Calculations on a layer of atomic N on the Si/Ti-terminated TiSi(210) surface (axes b < c < a, 5.1 N atoms/nm²) with rev-vdW-DF2 (remark: this method missed its lab check on pure metals) yield an average N adsorption energy referenced to gaseous NH3 less 3/2 H2, negative if exothermic of -0.33 eV.